Simulation summary

According to r2SCAN with semicore states, an O atom (bonded to 2 In and 2 Zn at 1.99 to 2.26 Å) in reduced-density amorphous InGaZnO4 (ρ = 5.24 g cm⁻³) (defect-free, quenched sample 1) (remark: such values missed their lab check; a learned potential made the glass) has a ¹⁷O quadrupole coupling constant (C_Q) of -1.62 MHz. According to HSE06 on r2SCAN geometries, an O atom (bonded to 2 In and 3 Zn; 3.18 Å from the defect) at an O vacancy holding one H (charge -1; as H on metal; the missing O was bonded to 2 In and 1 Zn; nearest metals In at 1.6 Å, In at 1.8 Å, Zn at 2.3 Å, In at 3.2 Å and In at 3.3 Å) in amorphous In-Zn oxide (In:Zn = 1:1) (remark: such values missed their lab check; a learned potential made the glass; the structure isn't a minimum in HSE06; it may ionize in a larger cell; metals trap two of the electrons, and in HSE06 such forms are almost never as stable as charge +1) has a ¹⁷O quadrupole coupling constant (C_Q) of -1.98 MHz. At the HSE06 on r2SCAN geometries level, an O atom (bonded to 4 In; 2.65 Å from the defect) at interstitial H (charge +1; as a hydroxyl; nearest metals In at 2.5 Å, In at 2.5 Å, In at 3.0 Å, In at 3.0 Å and In at 3.0 Å) in amorphous 5:1:3 indium-gallium-zinc oxide (remark: such values missed their lab check; a learned potential made the glass) shows a ¹⁷O quadrupole coupling constant (C_Q) of 3.14 MHz. At the r²SCAN level, an O atom (of a hydroxyl; neighbours In at 2.23 Å (which has 6 O), In at 2.26 Å (6 O), In at 2.29 Å (6 O); H at 0.973 Å; 0.97 Å from the defect) at interstitial H (charge -1; as a hydroxyl; nearest metals In at 2.7 Å, In at 2.9 Å, In at 2.9 Å, In at 3.0 Å and In at 3.2 Å) in amorphous In2O3 (remark: such values missed their lab check; a learned potential made the glass; the structure isn't a minimum in HSE06; it may ionize in a larger cell; metals trap two of the electrons, and in HSE06 such forms are almost never as stable as charge +1; includes a lasting rearrangement of the glass) shows a ¹⁷O quadrupole coupling constant (C_Q) of -5.67 MHz and an asymmetry parameter η of the electric field gradient tensor of 0.05.